Computed values

Mg2Zr3Pd3 [P63/mcm] by r2SCAN meta-GGA -> plasma energy (a) 2.5 eV, plasma energy (c) 3.4 eV